Calculated properties

tetragonal Pd2Au6Sn in P4_2/mnm, No. 136 was studied in HSE06, where its computed band-gap energy equals 0.00 eV.
tetragonal Zr2IrGa8 in P4/mmm, No. 123 was studied in r2SCAN, where its modulus of rigidity equals 47.7 GPa, its tensile modulus equals 126 GPa, its Poisson's ratio (μ) equals 0.32, its density ρ equals 8.24 g/cc, its K equals 114 GPa and its universal elastic anisotropy (A_U) equals 0.12.